Crystal  Space group  System  Functional  Remark  Result
PbHfBa$_2$O$_6$  I4/m, no. 87  -  optB88-vdW  -  theoretical VBM–CBM gap 1.53 eV
BiAlCo$_2$  P2$_1$, no. 4  +0.5% axial strain in the [010] direction  DFT (PBE)  -  mean atomic volume 15.2 Å3/atom
Sb$_2$InP$_3$  P$\bar{6}$m2, no. 187  -  DFT (PBE)  -  density of states within about 0.2 eV of the Fermi energy 0.371 states/eV per atom
BiRuY  F$\bar{4}$3m, no. 216  -  SCAN  -  K$_0$ 100 GPa
GaBe$_3$  P$\bar{6}$m2, no. 187  -  DFT (r2SCAN)  doubtful  mean carrier speed at the Fermi energy 12.59 10⁵ m/s
Al$_4$PSb$_3$  Pmm2, no. 25  -  DFT (PBEsol)  -  E$_f$ -0.20 eV/atom
Cd$_5$S$_4$Se  R3m, no. 160  -  r2SCAN+D4  -  directionally averaged hole effective mass (harmonic mean) 0.401 m0
BiHgCa  F$\bar{4}$3m, no. 216  -  PET-MAD-S 1.6 (machine-learned potential)  -  polycrystalline longitudinal sound velocity 2.540 km s⁻¹; transverse elastic wave velocity in the polycrystal 0.562 km s⁻¹; θ$_D$ from the mean sound velocity 61.09 K
In$_2$PAs  P$\bar{4}$m2, no. 115  -  PET-OMAD-S (machine-learned potential)  -  Hill shear modulus 27.96 GPa; Hill Young's modulus E$_H$ 72.44 GPa; elastic constant C$_{11}$ 103.5 GPa; elastic constant C$_{12}$ 26.60 GPa; elastic constant C$_{13}$ 47.06 GPa; elastic constant C$_{33}$ 83.21 GPa
Ni$_3$Co$_4$NbSi$_4$  Pm, no. 6  -  DFT (PBEsol)  -  E$_f$ -0.49 eV/atom
TiPdSi2  Pmn21  +3% uniaxial strain along [100], other dimensions held  PET-MAD-S 1.6 (machine-learned potential)  -  strain energy per atom 8.938 meV atom⁻¹; axial stress under uniaxial loading (tensile positive) 6.441 GPa
Si4Ge3C  P-43m  +3% uniaxial strain along [111], other dimensions held  GFN1-xTB (tight binding)  -  density of states within about 0.2 eV of the Fermi energy 0.126 states/eV per atom; strain energy per atom 9.189 meV atom⁻¹; axial stress under uniaxial loading (tensile positive) 4.910 GPa